Calculated properties

When an O atom (neighbours Ga at 1.92 Å (which has 3 O), Zn at 1.93 Å (3 O), Zn at 1.94 Å (4 O), Zn at 2.08 Å (4 O); 2.83 Å from the defect) at an O vacancy (charge 0; the missing O was bonded to 2 Ga and 1 Zn; nearest metals Ga at 1.5 Å, Ga at 1.6 Å, Zn at 1.9 Å, Zn at 3.1 Å and Ga at 3.7 Å) in low-density a-InGaZnO4 model with ρ = 5.24 g·cm⁻³ (1 eV smearing, energy calibration from the experimental ZnO peak position) is calculated with LAK with a full core hole on r2SCAN geometries (remark: not checked against measurements; a learned potential made the glass), the oxygen K-edge photoabsorption cross section at peak 1 of 4 is 1.06 Mb, the absolute height of the 2nd of 4 peaks in the oxygen K-edge absorption spectrum is 0.83 Mb, the photoabsorption cross-section σ at the 3rd of 4 O K-edge peaks is 0.56 Mb and the maximum cross-section of the 4th of 4 peaks in the O K-edge absorption spectrum is 0.45 Mb.